DFT results

Al2O3/As-terminated In0.5Ga0.5As(001), Ga atom (bonded to 3 As at 2.45 to 2.57 Å and 1 S at 2.52 Å; bonded to the added S; 2.6 Å into the In0.5Ga0.5As from the interface) at an As dangling bond (backed by one As, one Ga and one In) with S in place of the As (charge 0; 1.3 Å into the In0.5Ga0.5As from the interface) in a stack by PBEsol ΔSCF on HSE06 geometries (remark: atoms' shifts narrowly missed their lab check; one small model of the interface; the alloy is an ordered stand-in) => defect-induced shift in the Ga 2p binding energy of the same atom 0.09 eV, ΔEB^initial(Ga 2p) vs. the same atom without the defect 0.03 eV, screening part of the defect-induced Ga 2p core-level shift (same atom, with vs. without the defect) 0.06 eV
amorphous indium gallium oxide with an atomic In:Ga ratio of 1:5, Ga atom (neighbours O at 1.81, 1.82, 1.82 and 1.90 Å; nearest metal Ga at 2.67 Å; 2.28 Å from the defect) at interstitial H (charge +1; as a hydroxyl; nearest metals Ga at 2.3 Å, In at 2.6 Å, Ga at 2.7 Å, In at 2.9 Å and In at 2.9 Å) by HSE06 ΔSCF on r2SCAN geometries (remark: not checked against measurements; a learned potential made the glass; without the cell's charged background, about 0.2 eV higher per unit of positive charge) => ΔEB(Ga 2p) with respect to the pristine-film Ga average 0.37 eV
amorphous In-Ga-Zn oxide (In:Ga:Zn = 1:2:1), Ga atom (neighbours O at 1.97, 1.99, 2.00 and 2.00 Å; H at 1.57 Å; nearest metal Ga at 2.99 Å; 1.57 Å from the defect) at interstitial H (charge -1; as H on metal; nearest metals Ga at 1.6 Å, Ga at 2.7 Å, Ga at 2.9 Å, Zn at 3.2 Å and Zn at 3.4 Å) by HSE06 ΔSCF on r2SCAN geometries (remark: not checked against measurements; a learned potential made the glass; usually not the lowest form at this charge; without the cell's charged background, about 0.2 eV higher per unit of positive charge) => ΔEB(Ga 2p) with respect to the pristine-film Ga average -0.08 eV
amorphous gallium zinc oxide with an atomic Ga:Zn ratio of 5:1, random atom, no defects by HSE06 ΔSCF on r2SCAN geometries (remark: not checked against measurements; a learned potential made the glass) => average Ga 2p chemical shift from the mean gallium binding energy in the defect-free film (16 sites) -0.07 eV, Ga 2p core-level shift (CLS) from the mean Ga 2p BE of the defect-free film, minimum across 16 sites -0.42 eV, Ga 2p binding energy minus its mean over Ga atoms in the defect-free film, highest of 16 sites 0.43 eV, 1σ width of the Ga 2p core-level shift (CLS) distribution for 16 sites 0.25 eV, mean Ga 2p core-level binding-energy shift over the 6 sites bonded to 4 O (relative to the Ga mean in the defect-free film) 0.00 eV, mean Ga 2p core-level binding-energy shift over the 10 sites bonded to 5 O (relative to the Ga mean in the defect-free film) -0.11 eV